First-principles data

h-BN-like bulk Al0.75Sc0.25N (layers kept flat) with 12.5% of the cations replaced by Mg and 4.17% of the N atoms removed for charge compensation, stress-free, one quasi-random Al30Sc12Mg6N46 cell by r2SCAN+rVV10 (remark: not checked against measurements) → cell parameter a 3.433 Å, c-axis lattice constant 4.274 Å
rs-GaN with 4.17 cation% Zn and 2.08 cation% Ta, stress-free, one quasi-random Ga45Zn2TaN48 cell by r2SCAN+rVV10 (remark: not checked against measurements) → cell parameter a 4.222 Å
rutile TiO2 with 1 Y for Ti and 1 interstitial Li in 8 formula units, lowest arrangement found, stress-free, space group P1, the ideal rutile cell's axes a ≤ b by DFT (PBEsol) (remark: not checked against measurements) → lattice parameter along the a axis 4.743 Å, lattice constant b 4.880 Å, c lattice parameter 2.984 Å, V per formula unit 34.40 Å³, largest absolute difference between a cell angle and 90° 5.0 °
polar orthorhombic (Pca21) HfO2, (111) film at +3% biaxial strain by DFT (LDA) (remark: not checked against measurements) → cell parameter a 5.253 Å, b 5.041 Å, c-axis lattice constant 5.044 Å
wurtzite GaN co-doped with Zn (25% of cation sites) and Mo (8.33% of cation sites), stress-free, one quasi-random Ga32Zn12Mo4N48 cell by hybrid DFT (HSE06) (remark: not checked against measurements) → cell parameter a 3.233 Å, c-axis lattice constant 5.230 Å
wurtzite GaN with Sb on 4.17% of the cation sites, stress-free, one quasi-random Ga46Sb2N48 cell by hybrid DFT (HSE06) (remark: not checked against measurements) → cell parameter a 3.201 Å, c-axis lattice constant 5.224 Å
polar orthorhombic (Pca21) Hf0.5Zr0.5O2 with Gd on 12.5% of the cation sites and compensating vacancies on 3.12% of the O sites, (111) film at 0% biaxial strain, one quasi-random Hf14Zr14Gd4O62 cell by r2SCAN+rVV10 (remark: not checked against measurements) → cell parameter a 5.261 Å, b 5.095 Å, c-axis lattice constant 5.145 Å
wurtzite GaN co-doped with Mg (25% of cation sites) and Mo (8.33% of cation sites), stress-free, one quasi-random Ga32Mg12Mo4N48 cell by hybrid DFT (HSE06) (remark: not checked against measurements) → cell parameter a 3.258 Å, c-axis lattice constant 5.217 Å
rutile-type TiO2 with 2 substitutional Y on the Ti sublattice and 2 interstitial H per 8-formula-unit cell, lowest arrangement found, stress-free, space group Ima2, the ideal rutile cell's axes a ≤ b by DFT (LDA) (remark: not checked against measurements) → lattice parameter along the a axis 4.706 Å, lattice constant b 4.706 Å, c lattice parameter 3.093 Å, V per formula unit 34.15 Å³, largest absolute difference between a cell angle and 90° 4.5 °
wurtzite AlN co-doped with Ca (16.7% of cation sites) and Si (16.7% of cation sites), (0001) film at -1% biaxial strain, one quasi-random Al32Ca8Si8N48 cell by DFT (PBEsol) (remark: not checked against measurements) → cell parameter a 3.156 Å, c-axis lattice constant 5.116 Å
polar Pca2₁ phase of Hf0.5Zr0.5O2 with 6.25 cat.% Sn, (111) film at 0% biaxial strain, one quasi-random Hf15Zr15Sn2O64 cell by r2SCAN+rVV10 (remark: not checked against measurements) → cell parameter a 5.257 Å, b 5.034 Å, c-axis lattice constant 5.062 Å
CaZrO3 crystallized in a perovskite lattice, (001) film at -2% biaxial strain, space group P21/m, pseudocubic axes a ≤ b by r2SCAN+rVV10 (remark: not checked against measurements) → lattice parameter along the a axis 3.919 Å, lattice constant b 3.919 Å, c lattice parameter 4.059 Å, V per formula unit 62.32 Å³, mean metal–anion–metal bridging angle between octahedra 144.0 °, largest absolute difference between a cell angle and 90° 2.0 °